Computed values

| compound | symmetry | functional | electron density-of-states effective mass [m_e] | NC (300 K) [cm^-3] | energy separation to the next conduction band [eV] | effective mass (holes) [m_e] | mh* (DOS) [m_e] | Nv at 300 K [cm^-3] |
|---|---|---|---|---|---|---|---|---|
| C14H15NO5 | #1 | r2SCAN+rVV10 | 9.0 | 6.8e+20 | 1.14 | 13 | 11 | 9.4e+20 |